DFT results

We ran optB86b-vdW on r²SCAN geometries on Au interstitial migration in trigonal ditantalum nitride (P-31m, no. 162) (remark: not checked against measurements) and found that its barrier to migration parallel to the (001) plane is 1.39 eV, its 3D migration barrier is 2.58 eV and its transition-state solution energy of Au, highest saddle, vs. elemental bulk Au is 8.47 eV.